First-principles data

At the LDA level, AlN(110) surface (P42/mnm) (5.6 Å thick) shows an ionization energy of 6.18 eV. In experiments on AlN (P63mc), the ionisation energy is 9.5 eV (air-exposed epitaxial film, unchanged after sputter and anneal, synchrotron ARUPS).